Calculated properties

Ba1 H1 Mg1 P1 (P4/nmm), in the unit cell of BaMgAsH by SCAN+rVV10 => calculated minimum direct band gap 1.970 eV